| Crystal | Space group | Functional | Result |
|---|---|---|---|
| orthorhombic HgSrK2Sb2 | Pmc21 | HSE06 with spin-orbit coupling | share of Rashba's pattern in the conduction edge's spins in HSE06 21 %; share of the conduction edge's spins on one axis in HSE06 91 %; overall share of the conduction edge's spins on one axis in HSE06 90 %; valley splitting of the valence edge in HSE06 0.000 meV; excess of the least direct gap over the band gap with spin-orbit coupling in HSE06 0.00 eV |
| K5Au(CN)4 | R3m | HSE06 with spin-orbit coupling | share of Rashba's pattern in the conduction edge's spins in HSE06 0.00 % |
| monoclinic HfBi2O4S | P21/c | HSE06 with spin-orbit coupling | share of Rashba's pattern in the conduction edge's spins in HSE06 0.00 %; valley splitting of the valence edge in HSE06 0.000 meV; excess of the least direct gap over the band gap with spin-orbit coupling in HSE06 0.57 eV |